Computed values

Formula & Space group & Theory & Volume [Å³ per atom] \\
\hline
Y2O2BrCl & P4mm & SevenNet-0 (machine-learned potential) & 22.5 \\